Computed values

Calculations on cubic CsO4Cl with DFT-PBE (remark: doubtful) yield a lowest optical phonon at the zone centre (negative if imaginary) of 22.84 cm⁻¹. Calculations on ordered CdSe0.75Te0.25 in P3m1 ([0001] axis strained uniaxially by +1.5%) with DFT-r2SCAN yield a lowest optical phonon at the zone centre (negative if imaginary) of 25.18 cm⁻¹.